{"formula": "AgInTe2", "sg": "Pna21, orthorhombic", "case": "temperature: 300", "xc": "r²SCAN+rVV10", "lattice thermal conductivity along the most conductive direction at 300 K (BTE, r2SCAN) [W m⁻¹ K⁻¹]": 1.32, "r2SCAN-BTE orientationally averaged lattice thermal conductivity at 300 K in the isotopically pure limit [W m⁻¹ K⁻¹]": 1.23, "r2SCAN BTE 4ph share of heat-carrying phonon scattering at T = 300 K [%]": 31.0, "mean free path above which phonons carry half of the heat at 300 K (Boltzmann transport, r²SCAN) [nm]": 69.5, "r2SCAN-BTE κl ∥ a at 300 K [W m⁻¹ K⁻¹]": 1.16, "lattice thermal cond. κ_latt ∥ b (T = 300 K, r2SCAN, Boltzmann eq.) [W m⁻¹ K⁻¹]": 1.21, "experiment": "AgInTe2 (chalcopyrite, I-42d): thermal conductivity = 0.8 W/(m K) (polycrystal, total thermal conductivity)"}
{"formula": "ordered Cs1.5Rb0.5PbSi", "sg": "P-42c, tetragonal", "xc": "DFT (r2SCAN)", "lattice thermal conductivity along the most conductive direction at 300 K (BTE, r2SCAN) [W m⁻¹ K⁻¹]": 0.16}
{"formula": "Ra2ZrSi2O8", "sg": "C2/m, monoclinic", "xc": "DFT (r2SCAN)", "lattice thermal conductivity along the most conductive direction at 300 K (BTE, r2SCAN) [W m⁻¹ K⁻¹]": 3.44}
{"formula": "PdPtS2", "sg": "Pmmm", "case": "temperature: 300", "xc": "DFT (r2SCAN)", "lattice thermal conductivity along the most conductive direction at 300 K (BTE, r2SCAN) [W m⁻¹ K⁻¹]": 67.78, "r2SCAN-BTE orientationally averaged lattice thermal conductivity at 300 K in the isotopically pure limit [W m⁻¹ K⁻¹]": 55.52, "four-phonon contribution to the total scattering rate of heat-carrying phonons at 300 K (r2SCAN) [%]": 9, "mean free path above which phonons carry half of the heat at 300 K (Boltzmann transport, r²SCAN) [nm]": 145.1, "r2SCAN-BTE κl ∥ a at 300 K [W m⁻¹ K⁻¹]": 43.71, "lattice thermal cond. κ_latt ∥ b (T = 300 K, r2SCAN, Boltzmann eq.) [W m⁻¹ K⁻¹]": 67.78}
{"formula": "Al2Ta6O11", "sg": "P-3m1, trigonal", "case": "temperature: 300", "xc": "DFT (r2SCAN)", "lattice thermal conductivity along the most conductive direction at 300 K (BTE, r2SCAN) [W m⁻¹ K⁻¹]": 30.00, "r2SCAN-BTE orientationally averaged lattice thermal conductivity at 300 K in the isotopically pure limit [W m⁻¹ K⁻¹]": 26.07, "r2SCAN BTE 4ph share of heat-carrying phonon scattering at T = 300 K [%]": 1.6, "mean free path above which phonons carry half of the heat at 300 K (Boltzmann transport, r²SCAN) [nm]": 200.3, "r2SCAN-BTE κl ∥ a at 300 K [W m⁻¹ K⁻¹]": 30.00, "lattice thermal cond. κ_latt ∥ b (T = 300 K, r2SCAN, Boltzmann eq.) [W m⁻¹ K⁻¹]": 30.00}
{"formula": "LiAlO2", "sg": "Pna21, orthorhombic", "xc": "DFT (r2SCAN)", "lattice thermal conductivity along the most conductive direction at 300 K (BTE, r2SCAN) [W m⁻¹ K⁻¹]": 27.36}
{"formula": "ordered Na0.5Li0.5Ga3SnP4", "sg": "P3m1, trigonal", "case": "temperature: 300", "xc": "r²SCAN+rVV10", "lattice thermal conductivity along the most conductive direction at 300 K (BTE, r2SCAN) [W m⁻¹ K⁻¹]": 15.15, "r2SCAN-BTE orientationally averaged lattice thermal conductivity at 300 K in the isotopically pure limit [W m⁻¹ K⁻¹]": 11.29, "r2SCAN BTE 4ph share of heat-carrying phonon scattering at T = 300 K [%]": 10.8, "mean free path above which phonons carry half of the heat at 300 K (Boltzmann transport, r²SCAN) [nm]": 51.0, "r2SCAN-BTE κl ∥ a at 300 K [W m⁻¹ K⁻¹]": 15.15, "lattice thermal cond. κ_latt ∥ b (T = 300 K, r2SCAN, Boltzmann eq.) [W m⁻¹ K⁻¹]": 15.15}
{"formula": "Mg30CdZnO32", "sg": "P4/mmm, tetragonal", "xc": "DFT (r2SCAN)", "lattice thermal conductivity along the most conductive direction at 300 K (BTE, r2SCAN) [W m⁻¹ K⁻¹]": 21.61}
{"formula": "ordered Sn0.5Ge0.5Te", "sg": "R3m, rhombohedral", "xc": "r²SCAN+rVV10", "lattice thermal conductivity along the most conductive direction at 300 K (BTE, r2SCAN) [W m⁻¹ K⁻¹]": 4.52}
{"formula": "IrTeSe", "sg": "Pnma, orthorhombic", "case": "temperature: 300", "xc": "DFT (r2SCAN)", "lattice thermal conductivity along the most conductive direction at 300 K (BTE, r2SCAN) [W m⁻¹ K⁻¹]": 25.92, "r2SCAN-BTE orientationally averaged lattice thermal conductivity at 300 K in the isotopically pure limit [W m⁻¹ K⁻¹]": 15.39, "r2SCAN BTE 4ph share of heat-carrying phonon scattering at T = 300 K [%]": 2.8, "mean free path above which phonons carry half of the heat at 300 K (Boltzmann transport, r²SCAN) [nm]": 94.8, "r2SCAN-BTE κl ∥ a at 300 K [W m⁻¹ K⁻¹]": 7.93, "lattice thermal cond. κ_latt ∥ b (T = 300 K, r2SCAN, Boltzmann eq.) [W m⁻¹ K⁻¹]": 25.92}
{"formula": "ordered Ga0.2Al0.8N", "sg": "Imm2, orthorhombic", "case": "temperature: 300, grain: 20", "xc": "DFT (r2SCAN)", "lattice thermal conductivity along the most conductive direction at 300 K (BTE, r2SCAN) [W m⁻¹ K⁻¹]": 146.95, "r2SCAN-BTE orientationally averaged lattice thermal conductivity at 300 K in the isotopically pure limit [W m⁻¹ K⁻¹]": 115.01, "r2SCAN BTE 4ph share of heat-carrying phonon scattering at T = 300 K [%]": 1.5, "mean free path above which phonons carry half of the heat at 300 K (Boltzmann transport, r²SCAN) [nm]": 232.2, "r2SCAN-BTE κl ∥ a at 300 K [W m⁻¹ K⁻¹]": 146.95, "lattice thermal cond. κ_latt ∥ b (T = 300 K, r2SCAN, Boltzmann eq.) [W m⁻¹ K⁻¹]": 76.82}
{"formula": "Be4Si3P2Se3", "sg": "P-4m2, tetragonal", "case": "temperature: 300, grain: 20", "xc": "DFT (r2SCAN)", "lattice thermal conductivity along the most conductive direction at 300 K (BTE, r2SCAN) [W m⁻¹ K⁻¹]": 66.11, "r2SCAN-BTE orientationally averaged lattice thermal conductivity at 300 K in the isotopically pure limit [W m⁻¹ K⁻¹]": 70.38, "r2SCAN BTE 4ph share of heat-carrying phonon scattering at T = 300 K [%]": 5.2, "mean free path above which phonons carry half of the heat at 300 K (Boltzmann transport, r²SCAN) [nm]": 135.3, "r2SCAN-BTE κl ∥ a at 300 K [W m⁻¹ K⁻¹]": 66.11, "lattice thermal cond. κ_latt ∥ b (T = 300 K, r2SCAN, Boltzmann eq.) [W m⁻¹ K⁻¹]": 66.11}
{"formula": "RbNb3O8", "sg": "P21/m, monoclinic", "case": "temperature: 300", "xc": "DFT (r2SCAN)", "lattice thermal conductivity along the most conductive direction at 300 K (BTE, r2SCAN) [W m⁻¹ K⁻¹]": 1.80, "r2SCAN-BTE orientationally averaged lattice thermal conductivity at 300 K in the isotopically pure limit [W m⁻¹ K⁻¹]": 1.25, "r2SCAN BTE 4ph share of heat-carrying phonon scattering at T = 300 K [%]": 13.7, "mean free path above which phonons carry half of the heat at 300 K (Boltzmann transport, r²SCAN) [nm]": 4.6, "r2SCAN-BTE κl ∥ a at 300 K [W m⁻¹ K⁻¹]": 0.58, "lattice thermal cond. κ_latt ∥ b (T = 300 K, r2SCAN, Boltzmann eq.) [W m⁻¹ K⁻¹]": 1.35}
{"formula": "CaBi2O6", "sg": "P42/mnm, tetragonal", "case": "temperature: 300, grain: 50", "xc": "DFT (r2SCAN)", "remark": "without scattering by electrons", "lattice thermal conductivity along the most conductive direction at 300 K (BTE, r2SCAN) [W m⁻¹ K⁻¹]": 8.76, "r2SCAN-BTE orientationally averaged lattice thermal conductivity at 300 K in the isotopically pure limit [W m⁻¹ K⁻¹]": 8.59, "r2SCAN-BTE κl ∥ a at 300 K [W m⁻¹ K⁻¹]": 8.76, "lattice thermal cond. κ_latt ∥ b (T = 300 K, r2SCAN, Boltzmann eq.) [W m⁻¹ K⁻¹]": 8.76, "phonon thermal conductivity along the c axis at 300 K from r2SCAN Boltzmann transport calculations [W m⁻¹ K⁻¹]": 8.20}
{"formula": "ordered Cd0.25Zn0.75Sb2", "sg": "P21, monoclinic", "case": "temperature: 300", "xc": "r²SCAN+rVV10", "lattice thermal conductivity along the most conductive direction at 300 K (BTE, r2SCAN) [W m⁻¹ K⁻¹]": 4.62, "r2SCAN-BTE orientationally averaged lattice thermal conductivity at 300 K in the isotopically pure limit [W m⁻¹ K⁻¹]": 4.35, "r2SCAN BTE 4ph share of heat-carrying phonon scattering at T = 300 K [%]": 9.9, "mean free path above which phonons carry half of the heat at 300 K (Boltzmann transport, r²SCAN) [nm]": 224.2, "r2SCAN-BTE κl ∥ a at 300 K [W m⁻¹ K⁻¹]": 4.62, "lattice thermal cond. κ_latt ∥ b (T = 300 K, r2SCAN, Boltzmann eq.) [W m⁻¹ K⁻¹]": 4.60}
{"formula": "BiTaNb2S6", "sg": "P6322, hexagonal", "case": "temperature: 300", "xc": "DFT (r2SCAN)", "lattice thermal conductivity along the most conductive direction at 300 K (BTE, r2SCAN) [W m⁻¹ K⁻¹]": 6.85, "r2SCAN-BTE orientationally averaged lattice thermal conductivity at 300 K in the isotopically pure limit [W m⁻¹ K⁻¹]": 5.65, "r2SCAN BTE 4ph share of heat-carrying phonon scattering at T = 300 K [%]": 5.7, "mean free path above which phonons carry half of the heat at 300 K (Boltzmann transport, r²SCAN) [nm]": 42.6, "r2SCAN-BTE κl ∥ a at 300 K [W m⁻¹ K⁻¹]": 6.85, "lattice thermal cond. κ_latt ∥ b (T = 300 K, r2SCAN, Boltzmann eq.) [W m⁻¹ K⁻¹]": 6.85}
{"formula": "wolframite-type ScTaO4", "xc": "DFT (r2SCAN)", "lattice thermal conductivity along the most conductive direction at 300 K (BTE, r2SCAN) [W m⁻¹ K⁻¹]": 11.90}
{"formula": "Na2AgSb", "sg": "Cmcm, orthorhombic", "case": "temperature: 300", "xc": "r²SCAN+rVV10", "lattice thermal conductivity along the most conductive direction at 300 K (BTE, r2SCAN) [W m⁻¹ K⁻¹]": 1.87, "r2SCAN-BTE orientationally averaged lattice thermal conductivity at 300 K in the isotopically pure limit [W m⁻¹ K⁻¹]": 1.40, "r2SCAN BTE 4ph share of heat-carrying phonon scattering at T = 300 K [%]": 13.4, "mean free path above which phonons carry half of the heat at 300 K (Boltzmann transport, r²SCAN) [nm]": 19.8, "r2SCAN-BTE κl ∥ a at 300 K [W m⁻¹ K⁻¹]": 1.12, "lattice thermal cond. κ_latt ∥ b (T = 300 K, r2SCAN, Boltzmann eq.) [W m⁻¹ K⁻¹]": 1.21}
{"formula": "cubic Y2O3", "sg": "Ia-3", "case": "temperature: 300", "xc": "DFT (r2SCAN)", "lattice thermal conductivity along the most conductive direction at 300 K (BTE, r2SCAN) [W m⁻¹ K⁻¹]": 13.30, "r2SCAN-BTE orientationally averaged lattice thermal conductivity at 300 K in the isotopically pure limit [W m⁻¹ K⁻¹]": 13.38, "r2SCAN BTE 4ph share of heat-carrying phonon scattering at T = 300 K [%]": 1.9, "mean free path above which phonons carry half of the heat at 300 K (Boltzmann transport, r²SCAN) [nm]": 131.7, "r2SCAN-BTE κl ∥ a at 300 K [W m⁻¹ K⁻¹]": 13.30, "lattice thermal cond. κ_latt ∥ b (T = 300 K, r2SCAN, Boltzmann eq.) [W m⁻¹ K⁻¹]": 13.30, "experiment": "thermal conductivity = 14 W/(m K) (293 K)"}
{"formula": "NaLi2BaYCd2Sb4", "sg": "P21/m, monoclinic", "case": "temperature: 300", "xc": "DFT (r2SCAN)", "lattice thermal conductivity along the most conductive direction at 300 K (BTE, r2SCAN) [W m⁻¹ K⁻¹]": 1.27, "r2SCAN-BTE orientationally averaged lattice thermal conductivity at 300 K in the isotopically pure limit [W m⁻¹ K⁻¹]": 1.04, "r2SCAN BTE 4ph share of heat-carrying phonon scattering at T = 300 K [%]": 18.7, "mean free path above which phonons carry half of the heat at 300 K (Boltzmann transport, r²SCAN) [nm]": 22.4, "r2SCAN-BTE κl ∥ a at 300 K [W m⁻¹ K⁻¹]": 1.03, "lattice thermal cond. κ_latt ∥ b (T = 300 K, r2SCAN, Boltzmann eq.) [W m⁻¹ K⁻¹]": 1.27}
{"formula": "ordered Ga0.5Al1.5O3", "sg": "Pna21, orthorhombic", "xc": "DFT (r2SCAN)", "lattice thermal conductivity along the most conductive direction at 300 K (BTE, r2SCAN) [W m⁻¹ K⁻¹]": 7.61}
{"formula": "CdInGaSnP4", "sg": "I-4, tetragonal", "case": "temperature: 300", "xc": "r²SCAN+rVV10", "lattice thermal conductivity along the most conductive direction at 300 K (BTE, r2SCAN) [W m⁻¹ K⁻¹]": 25.93, "r2SCAN-BTE orientationally averaged lattice thermal conductivity at 300 K in the isotopically pure limit [W m⁻¹ K⁻¹]": 26.61, "r2SCAN BTE 4ph share of heat-carrying phonon scattering at T = 300 K [%]": 16.9, "mean free path above which phonons carry half of the heat at 300 K (Boltzmann transport, r²SCAN) [nm]": 399.5, "r2SCAN-BTE κl ∥ a at 300 K [W m⁻¹ K⁻¹]": 25.93, "lattice thermal cond. κ_latt ∥ b (T = 300 K, r2SCAN, Boltzmann eq.) [W m⁻¹ K⁻¹]": 25.93}
{"formula": "ScSbO4", "sg": "I41md, tetragonal", "case": "temperature: 300", "xc": "DFT (r2SCAN)", "lattice thermal conductivity along the most conductive direction at 300 K (BTE, r2SCAN) [W m⁻¹ K⁻¹]": 22.09, "r2SCAN-BTE orientationally averaged lattice thermal conductivity at 300 K in the isotopically pure limit [W m⁻¹ K⁻¹]": 19.70, "r2SCAN BTE 4ph share of heat-carrying phonon scattering at T = 300 K [%]": 3.0, "mean free path above which phonons carry half of the heat at 300 K (Boltzmann transport, r²SCAN) [nm]": 74.6, "r2SCAN-BTE κl ∥ a at 300 K [W m⁻¹ K⁻¹]": 18.40, "lattice thermal cond. κ_latt ∥ b (T = 300 K, r2SCAN, Boltzmann eq.) [W m⁻¹ K⁻¹]": 18.40}
{"formula": "LaFe6Pt2TlSb24", "sg": "R-3", "case": "temperature: 300", "xc": "DFT (r2SCAN)", "lattice thermal conductivity along the most conductive direction at 300 K (BTE, r2SCAN) [W m⁻¹ K⁻¹]": 2.52, "r2SCAN-BTE orientationally averaged lattice thermal conductivity at 300 K in the isotopically pure limit [W m⁻¹ K⁻¹]": 2.46, "r2SCAN BTE 4ph share of heat-carrying phonon scattering at T = 300 K [%]": 10.0, "mean free path above which phonons carry half of the heat at 300 K (Boltzmann transport, r²SCAN) [nm]": 50.2, "r2SCAN-BTE κl ∥ a at 300 K [W m⁻¹ K⁻¹]": 2.52, "lattice thermal cond. κ_latt ∥ b (T = 300 K, r2SCAN, Boltzmann eq.) [W m⁻¹ K⁻¹]": 2.52}